Task: estimate the DFT (PBEsol) result for ordered Ge<sub>0.25</sub>Si<sub>0.75</sub> (No. 63) ((001) biaxial strain, ε = -2.25%).
Answer: volume per atom 19.9 Å3/atom

Q: What does HSE06 hybrid DFT give for NaCaScF<sub>6</sub> (No. 143)?
A: The volume per atom is 11.3 Å3/atom.